When MgCaRb2Sb2 (No. 115) (-0.5% uniaxial strain along [001]) is calculated with DFT-HSE06, the calculated band-gap energy is 1.78 eV.

We ran HSE12s on AuAg2Pt3Mg6Ba3 (No. 42) (-3% biaxial strain in the (010) plane) and found that its calculated band-gap energy is 0.00 eV.

We ran rVV10 on Ge2SSe3 (No. 8) and found that its calculated band-gap energy is 0.62 eV.

We ran rev-vdW-DF2 on W2MoSe4Te2 (P3m1) (+1.5% biaxial strain in the (0001) plane) and found that its calculated band-gap energy is 0.73 eV.

We ran DFT-HSE06 on Sn4CuCo2 (No. 12) and found that its calculated band-gap energy is 0.00 eV.

When GaCa2AgS4 (No. 31) is calculated with DFT-PBEsol, the calculated band-gap energy is 1.89 eV.

When BaP2O4H4 (No. 68) (-0.5% uniaxial strain along [001]) is calculated with GW (G0W0 from PBEsol), the calculated band-gap energy is 7.51 eV.

We ran HSE06+D3(BJ) on AgS2TaO7 (No. 63) and found that its calculated band-gap energy is 3.59 eV.

We ran PBEsol+DMFT on full-Heusler AlFeCo2 and found that its calculated band-gap energy is 0.00 eV.

When WCrN2 (No. 8) (-1.5% biaxial strain in the (001) plane) is calculated with PBEsol+DMFT, the calculated band-gap energy is 0.00 eV.

When K2AsGeH (P21/m) (on the lattice of Rb2AsGeH) is calculated with rev-vdW-DF2, the calculated band-gap energy is 0.22 eV.

When Ta2WGe2 (P4/mbm) (+3% biaxial strain in the (001) plane) is calculated with r2SCAN+SOC, the calculated band-gap energy is 0.00 eV.